Computed values

| compound | symmetry | system | theory | result |
|---|---|---|---|---|
| Cs2SrHgBr6 | I4/m | - | r2SCAN+rVV10 | density 4.65 g/cm³; energy above competing phases 35 meV/atom; cohesive energy 3.02 eV/atom |
| Na3VO3Se | R3c | gap: G0W0 | the Bethe-Salpeter equation (on r2SCAN's bands) | binding energy of the lowest singlet exciton by the Bethe-Salpeter equation 2.033 eV; separation of the first bright exciton from the lowest singlet 328 meV; total oscillator strength of the first bright exciton 1.10 per nm³; best-polarised oscillator strength of the first bright exciton 3.3 per nm³; height of the lowest singlet exciton above the lowest triplet 261.9 meV |